DFT results

r2SCAN-D4//ωB97X-D3(BJ) run on reaction Sb(CF₃)₃(g) + e⁻ → Sb(CF₃)₂(g) + CF₃⁻(g) (remark: not checked against measurements) finished: thermochemical onset at 0 K = 0.67 eV
HSE06 ΔSCF on r2SCAN+rVV10 geometries run on hydroxylated α-Al₂O₃(0001) surface with 15.3 bridging OH groups per nm², Sn atom (bonded to 4 O, and to O of the surface) of intact adsorbed Sn(OMe)4, adsorbed at a surface density of 0.73 × 10¹⁴ per cm² (remark: its lab check passed, but had no case like this; its calibration, in a metal, may not carry over) finished: Sn 3d5/2 XPS peak position on a binding-energy scale zeroed at the adsorbate-free surface's vacuum level and calibrated with one measured line = 491.58 eV